Formula & Space group & Case & Method & Remark & Electron effective mass [m_0] & measured \\
\hline
In5Br4I & C2/m, No. 12 & shear strain of +1.2% between the [001] and [010] directions & WC & doubtful & 0.23 & - \\
Sn4TeS7 & P3m1, No. 156 & +1.5% (0001) biaxial strain & r2SCAN+D3(BJ) & - & 0.45 & - \\
Cd4Te3Se & P-43m, No. 215 & +1.6% (001) biaxial strain, out-of-plane dimension fixed & GGA-PBEsol & - & 0.04 & - \\
CO2-III & Cmce & - & r2SCAN+D4 & - & 0.71 & - \\
Sb2OS2 & C2/m, No. 12 & - & HSE06+D3 & - & 0.41 & - \\
Zn2Cd5S6Se & R3m, No. 160 & - & r²SCAN & - & 0.15 & - \\
NiRbCsC2 & P-6m2, No. 187 & - & LDA & doubtful & 0.28 & - \\
Cu2CdSiTe4 & Aem2 & - & PBEsol+D3(BJ) & doubtful: the gap is so narrow that the bands may be inverted & 0.34 & - \\
InGaMgSe4 & R3m & - & HISS & - & 0.16 & - \\
YbTaO4 & I41/amd & - & mBJ & - & 1.26 & - \\
C9H4Cl3IO & P-1, No. 2 & 1.5 GPa & LDA & doubtful & 2.54 & - \\
NiRb2Cl5 & I4mm, No. 107 & - & GGA-PBEsol & - & 1.58 & - \\
TaSc2PO8 & Cmmm, No. 65 & 6 GPa & GGA-PBEsol & - & 1.00 & - \\
ZnHgMgTe3 & Imm2, No. 44 & shear strain of +5.4% between the [010] and [001] directions & vdW-DF-C09 & - & 0.07 & - \\
TiSHCl & R3m, No. 160 & -1.6% (0001) biaxial strain & r2SCAN+D3(BJ) & - & 1.42 & - \\
Na2SiSe3 & Cmc2_1, No. 36 & - & BLYP & - & 0.30 & - \\
Pb3Mg2S3Se2 & Imm2, No. 44 & - & r2SCAN+D3(BJ) & - & 0.30 & - \\
alpha-cristobalite GeO2 & - & - & r2SCAN-L & - & 0.45 & - \\
CH3N3O2Se & P-1, No. 2 & at the lattice parameters of CH3N3O2S & TM & - & 3.51 & - \\
NbTaK2O6 & Cm, No. 8 & +1% [001] uniaxial strain & optB88-vdW & - & 0.63 & - \\
K2LaNb5O15 & P4/mbm & -2.4% biaxial strain in the (001) plane & HSE & - & 0.70 & - \\
Mg2Hg2S3Te & Cm, No. 8 & - & TM & - & 0.09 & - \\
Ruddlesden-Popper ZrBa2O4 & I4/mmm, No. 139 & shear strain of +4.5% between the [001] and [100] directions & GGA-PBEsol & doubtful & 0.53 & - \\
Tl3SeO4F & I4/mcm, No. 140 & - & LDA & doubtful & 0.52 & - \\
Al4GaSc3N8 & Cm, No. 8 & -1% (010) biaxial strain & GGA-PBEsol & - & 0.34 & - \\
BaSrO4 & C2/m & - & TASK & doubtful & 0.73 & - \\
B2 CaO & - & - & LDA & - & 0.59 & CaO (phase not stated): electron mass = 0.5 m_e (700 K, Hall mobility) \\
AlCsAsH & P3m1, No. 156 & +2.4% (0001) biaxial strain, out-of-plane dimension fixed & HSE & - & 0.18 & - \\
K3Na2AuO2Te & P-4m2 & -1% biaxial strain in the (001) plane & LDA & - & 1.06 & - \\
Sr3Ga3Ge2NbO14 & P321, No. 150 & - & GGA-PBEsol & - & 0.58 & - \\
C16H11ClO & P1, No. 1 & +1.5% [010] uniaxial strain & r2SCAN+rVV10 & doubtful & 5.51 & - \\
K2O & R-3m, No. 166 & - & GGA-PBEsol & - & 0.53 & - \\